{"compound": "AsOF", "space_group": "#14", "method": "HSE06+D3", "a-axis lattice constant [angstrom]": 5.165, "b [angstrom]": 4.577, "c [angstrom]": 9.312}
{"compound": "LaH2I", "space_group": "#166", "method": "HSE06+D3", "calculated E_gap [eV]": 3.06}